According to r2SCAN, an isolated sheet of BrClFeI2Mg (remark: doubtful) has a mixing enthalpy ΔH_mix with respect to MgFeClBr3 and MgFeClI3 in the same 2D structure of -8.025 meV/atom.